{"formula": "beta-silicon nitride", "sg": "P6_3/m, No. 176", "case": "interstitial silver, total spin moment of 0 μB in the -1 charge state and 1 μB in the -2 charge state", "xc": "r²SCAN", "remark": "one charge is never the lowest (negative U); from an extrapolated curve; such values missed their lab check", "relaxation energy in charge state -2, from the equilibrium geometry of charge state -1 [eV]": 2.18}
{"formula": "monoclinic hafnium oxide", "sg": "P2_1/c, No. 14", "case": "defect pair of niobium substituting for hafnium and a vacancy on the oxygen sublattice, O site, CN = 4 (Hf), d_avg = 2.20 Å, M = 0 μB (q = +1), 1 μB (q = 0)", "xc": "HISS", "remark": "such values missed their lab check", "relaxation energy in charge state +1, from the equilibrium geometry of charge state 0 [eV]": 0.88, "Huang–Rhys factor for lattice relaxation after the charge-state change 0 → +1, evaluated in charge state +1": 19, "effective phonon frequency ħΩ for charge state +1 in the +1/0 configuration coordinate diagram [meV]": 40, "relaxation energy in charge state 0, from the equilibrium geometry of charge state +1 [eV]": 0.87, "Huang–Rhys factor for lattice relaxation after the charge-state change +1 → 0, evaluated in charge state 0": 19, "effective phonon frequency ħΩ for charge state 0 in the +1/0 configuration coordinate diagram [meV]": 38}